amorphous Al2O3 with 7.2 OH/nm², reaction SnCl4 → SnCl3* + Cl*, 1.11 nm² cell, gas at 10 Pa / transition-state theory on rev-vdW-DF2//r2SCAN+rVV10 (remark: this method missed its lab check on sticking probabilities; one patch of a glass that a learned potential made; other bonds change too; the slab has a lower form; with estimated vibrations) / common logarithm of the forward reaction rate coefficient (per second, from the adsorbed state) at 250 °C 6.9
W on Zr's site in a stack of orthorhombic Hf0.5Zr0.5O2 between W(001) electrodes with 6.0 more O per nm², 2.6 Å from the electrode's outer plane at interface 1, at a site bonded to 7 O, 7.5×10¹³ per cm² / DFT (PBEsol) (remark: one site in one model; not checked against measurements) / formation energy at the electrode's Fermi level (against bcc W and hcp Zr) 5.32 eV
H-decorated Σ11 (113)[1-10] STGB of FCC Rh, 1.19 solute atoms per nm² / DFT (r2SCAN) (remark: this method missed its lab check) / segregation energy at the most stable site, relative to the most stable site in bulk Rh (negative = bound) -0.17 eV
decomposition of adsorbed Si(CH3)2(OC(CH3)(CHC(CH3)(O))) to adsorbed acetylacetonate and adsorbed Si(CH3)2 on Ir(111), acac: acetylacetonate / harmonic transition-state theory on r2SCAN+rVV10//rev-vdW-DF2 (remark: the same calculation in rev-vdW-DF2 missed its lab check on barriers) / decadic logarithm of the forward rate coefficient in s⁻¹ at 200 °C 5.1 / decadic logarithm of the forward rate coefficient in s⁻¹ at 300 °C 6.5 / decadic logarithm of the forward rate coefficient in s⁻¹ at 400 °C 7.5 / log10(k_rev/s⁻¹) at 300 °C, per site at unit coverages 7.4
the reaction NbH3(cyclo[CCHCHCHCH])(Cp)* → NbH3(Cp)* + cyclo[CCHCHCHCH]* on Si-terminated NbSi2(10-12) / harmonic transition-state theory on rev-vdW-DF2 (remark: this method missed its lab check on barriers) / decadic logarithm of the forward rate coefficient in s⁻¹ at 200 °C 1.2 / decadic logarithm of the forward rate coefficient in s⁻¹ at 300 °C 3.5 / decadic logarithm of the forward rate coefficient in s⁻¹ at 400 °C 5.1
pristine W(110), reaction Hf(NMe2)4 → Hf(NMe2)3* + NMe2* (Hf(NMe2)4 = tetrakis(dimethylamido)hafnium) at a full inhibitor layer of N,N-dimethylaniline (bound by PhNMe2 → C8H10N* + ½ H2; 2.0 per nm²), 1.48 nm² cell / r2SCAN+rVV10 (remark: not checked against measurements; from a constrained structure, not a true saddle) / ΔE‡ relative to the separated reactants 1.90 eV / energy barrier with respect to the adsorbed state 2.81 eV / TS energy on the inhibited surface relative to that on the uninhibited surface, each at its best site 5.48 eV
oxygen vacancy (V_O) in low-density amorphous InGaZnO4 (ρ = 4.75 g/cm³), 168-atom sample no. 1 / HSE06 + transition-state theory with r2SCAN prefactors (remark: a learned potential made the glass; not checked against measurements) / lg(D / cm² s⁻¹) at 100 °C, Fermi level at E_C, with trapping at charge 0 -30.0 / lg(D / cm² s⁻¹) at 200 °C, Fermi level at E_C, with trapping at charge 0 -23.9 / lg(D / cm² s⁻¹) at 300 °C, Fermi level at E_C, with trapping at charge 0 -19.9 / lg(D / cm² s⁻¹) at 400 °C, Fermi level at E_C, with trapping at charge 0 -17.1
[Ru(C6H4O2)(H2O)4]+ (solvent: water), octahedral, doublet, ligand bound by 2 phenolic O; ligand, in any protonation state: catecholate / B3LYP-D4/C-PCM with no outer waters / O–H distance for the bond involving the most positive hydrogen atom 0.973 Å / zero-point vibrational energy 495.7 kJ mol⁻¹ / ruthenium coordination number (CN) 6
amorphous WO3 with 4.1 OH/nm² (model of the native oxide on W), reaction O-H* + MoCp2H2 → O-MoH2(C5H5)* + CpH (MoCp2H2 = bis(cyclopentadienyl)dihydridomolybdenum), 1.46 nm² cell, gas at 10 Pa / transition-state theory on rev-vdW-DF2//r2SCAN+rVV10 (remark: this method missed its lab check on sticking probabilities; one patch of a glass that a learned potential made) / log10 of the net rate per site in s⁻¹ at 150 °C, ignoring competing reactions -2.5 / log10 of the net rate per site in s⁻¹ at 250 °C, ignoring competing reactions -1.1 / log10 of the net rate per site in s⁻¹ at 350 °C, ignoring competing reactions -0.3 / log10 of the net rate per site in s⁻¹ at 450 °C, ignoring competing reactions 0.0
silicon–iron neutral-atom pair in isolation, lowest electronic state found, positive if the Fe end is positive / scalar-relativistic r2SCAN / dipole moment with the atoms 0.2 Å apart -4.10 D / dipole moment with the atoms 0.25 Å apart -3.09 D / dipole moment with the atoms 0.3 Å apart -0.98 D / dipole moment with the atoms 0.35 Å apart -0.70 D / dipole moment with the atoms 0.4 Å apart -0.67 D / dipole moment with the atoms 0.45 Å apart -1.19 D
the gas-phase dissociative ionization e⁻ + TaO2 → TaO + O⁺ + 2 e⁻ / PBE0-D3(BJ)//ωB97X-D3(BJ) (remark: not checked against measurements) / thermochemical threshold at 0 K 20.63 eV
amorphous SiO2 with 4.1 OH per nm², dichlorobis(cyclopentadienyl)hafnium adsorbed on a full inhibitor layer of (dimethylamino)trimethylsilane (bound by SiMe3(NMe2) + H* → SiC3H9* + C2H7N; 2.8 per nm²), 1.45 nm² cell / ωB97M-V//r2SCAN+rVV10 (remark: not checked against measurements; one patch of a glass that a learned potential made; the slab has a lower form) / ΔE_ads for the molecularly adsorbed state (negative = stable) -0.76 eV
Si(110), each top Si atom capped by one H, after adsorption of 9.6 H nm⁻², 1.25 nm² cell / r2SCAN+rVV10 (remark: a rebuilt layer, which a real surface needn't reach) / number of broken back bonds per cell 7
the reaction Ta(NH)Br4* → Ta(HBr)NBr3* on N-terminated ε-TaN(10-11) / optB88-vdW//rev-vdW-DF2 (remark: this method puts whole depositions too far uphill) / ΔE_rxn (species adsorbed separately) 1.51 eV
amorphous In2O3, In atom (bonded to 6 O; 3.14 Å from the defect) at an O vacancy (charge +2; the missing O was bonded to 4 In; nearest metals In at 2.3 Å, In at 2.5 Å, In at 2.5 Å, In at 2.6 Å and In at 3.1 Å) / LAK on r2SCAN geometries (remark: such values missed their lab check, which had only other elements; a learned potential made the glass) / C_Q (e²qQ/h) of ¹¹⁵In -228 MHz
reaction NH3* → NH2* + H* on Ru(0001) precovered with 0.6 cymene per nm², 1.59 nm² cell, cymene: p-cymene / rev-vdW-DF2 (remark: this method missed its lab check on clean surfaces' barriers) / transition-state energy relative to the adsorbed reactant 1.27 eV / reverse barrier referenced to the products adsorbed separately 1.48 eV